{"compound": "Li2CdPbO4", "space_group": "Imma", "system": "Imma chemical order, 46% hetero-pairs", "method": "SevenNet-l3i5 (machine-learned potential)", "heat of formation [eV per atom]": -1.30}
{"compound": "WCo2Pt", "space_group": "I-4m2", "system": "magnetic ordering: ferromagnetic", "method": "OFR2", "average DOS within approximately ±0.4 eV of the Fermi level [states/eV per atom]": 0.848, "spin polarisation of the electronic states near the Fermi level [%]": -31.83, "largest atomic spin magnetic moment [Bohr magnetons]": 1.205}
{"compound": "Na3Mn2BiO6", "space_group": "C2", "system": "+1.5% biaxial strain in the (001) plane", "method": "DFT-r2SCAN", "largest atomic spin magnetic moment [Bohr magnetons]": 3.677, "strain energy per atom [meV atom⁻¹]": 4.118, "mean in-plane stress σ∥ (positive = tensile) [GPa]": 3.653}
{"compound": "C7H8O2Te", "space_group": "P-1", "method": "OFR2", "electron effective mass [m₀]": 2.69}
{"compound": "PbBi2Te2Se2", "space_group": "P2/m", "system": "uniaxial [100] strain of +3%", "method": "r2SCAN+rVV10", "unit-cell parameter a [Å]": 7.669, "b [Å]": 4.297, "c-axis lattice parameter [Å]": 14.03, "crystallographic density Dx [g cm⁻³]": 7.593, "average nearest-neighbor distance [Å]": 3.021, "shortest Se–neighbor distance in the first coordination shell [Å]": 2.889}
{"compound": "LaFeNb2O7Br", "space_group": "P4/mmm", "method": "DFT-PBEsol", "average DOS within approximately ±0.4 eV of the Fermi level [states/eV per atom]": 0.251, "spin polarisation of the electronic states near the Fermi level [%]": -74.13, "largest atomic spin magnetic moment [Bohr magnetons]": 3.565}
{"compound": "In3GaAl2P6", "space_group": "C222", "method": "AM05", "remark": "doubtful", "electron effective mass [m₀]": 0.17}
{"compound": "Co4CuSe8", "space_group": "F-43m", "system": "+2.4% uniaxial strain along [001]", "method": "PET-OMat-S (machine-learned potential)", "strain energy per atom [meV atom⁻¹]": 1.685, "tension-positive uniaxial stress [GPa]": 1.285}
{"compound": "SnPtS4", "space_group": "I4_1md", "method": "r2SCAN-L", "remark": "doubtful: it includes the strain energy of another functional's geometry", "heat of formation [eV per atom]": -0.19}
{"compound": "Ti2AlN MAX phase", "system": "uniaxial [0001] strain of +1.6%", "method": "rSCAN", "average DOS within approximately ±0.2 eV of the Fermi level [states/eV per atom]": 0.457}
{"compound": "SrAg2SiO3Se", "space_group": "P1", "method": "DFT-r2SCAN", "harmonic mean of the directional hole effective masses [m₀]": 0.843}
{"compound": "In2PAs", "space_group": "P3m1", "method": "GFN1-xTB (tight binding)", "volume per atom [Å³/atom]": 27.3}